We ran DFT (r2SCAN) on NbGeSb (P4/nmm) and found that its solar absorptance of a flat surface is 51 %, its LSPR quality factor −ε′/ε″ (λ = 300 nm) is 0.00, its reflectivity at 300 nm is 53 % and its luminous transmittance in daylight (10 nm film) is 18 %.
When Al2BC (R-3m) is calculated with DFT (r2SCAN), the mass per unit volume is 2.48 g/cm3, the formation energy ΔEcp relative to the most competing phases is 386 meV atom⁻¹, the atomization energy per atom is 5.06 eV/atom and the N(EF) is 0.10 per eV per atom.
We ran hybrid DFT (HSE06) on LuOCl (P4/nmm) and found that its calculated direct gap Eg^dir is 6.58 eV.
When La2YbTh2 (R-3m) is calculated with DFT-PBEsol, the 300 K nanowire resistivity for a square cross section 8 nm on a side is 62.8 uOhm cm.